DFT results

Q: What does PBEsol give for Mn4Al3Si (P4/mmm) (remark: without LO-TO splitting)?
A: The highest zone-center phonon is 361 cm⁻¹.

Q: What does r2SCAN give for orthorhombic Ge7C (Amm2, orthorhombic) (+1.6% biaxial strain parallel to (001), zero out-of-plane strain) (remark: without LO-TO splitting)?
A: The highest zone-center phonon is 513 cm⁻¹.

Task: estimate the r2SCAN result for CsH2N (Cm) (remark: without LO-TO splitting).
Answer: highest zone-center phonon 3435 cm⁻¹

Task: estimate the HSE06 result for ZrGa7 (Fm-3m) (remark: without LO-TO splitting).
Answer: highest zone-center phonon 212 cm⁻¹

Q: What does PET-MAD-S 1.6+D3(BJ) (machine-learned potential) give for tetragonal Cs2BaH4 (I4/mmm, tetragonal) (remark: without LO-TO splitting)?
A: The highest zone-center phonon is 1045 cm⁻¹.

Task: estimate the PBEsol result for trigonal Mg3AuCu2 (P-3m1, trigonal) (remark: without LO-TO splitting).
Answer: highest zone-center phonon 280 cm⁻¹

Task: estimate the PBEsol result for MnCo5Pt2 (I4/mmm) (remark: without LO-TO splitting).
Answer: highest zone-center phonon 280 cm⁻¹

Task: estimate the BLYP result for tetragonal Sr2ScLaIr (P4/mmm, tetragonal) (remark: without LO-TO splitting).
Answer: highest zone-center phonon 168 cm⁻¹

Task: estimate the PET-MAD-S 1.6 (machine-learned potential) result for orthorhombic RhPtZnCd (Pmmm, orthorhombic) (remark: without LO-TO splitting).
Answer: highest zone-center phonon 238 cm⁻¹

Q: What does PET-OMAD-S (machine-learned potential) give for TaMo5 (Cmmm) (+1% biaxial strain in the (001) plane) (remark: without LO-TO splitting)?
A: The highest zone-center phonon is 252 cm⁻¹.

Q: What does r2SCAN give for monoclinic Sc2AlGaN4 (C2/m, monoclinic) (+2.4% biaxial strain parallel to (001), zero out-of-plane strain) (remark: without LO-TO splitting)?
A: The highest zone-center phonon is 644 cm⁻¹.

Q: What does r2SCAN give for monoclinic PdCu2 (C2/m, monoclinic) (uniaxial [100] strain of +2.4%) (remark: without LO-TO splitting)?
A: The highest zone-center phonon is 238 cm⁻¹.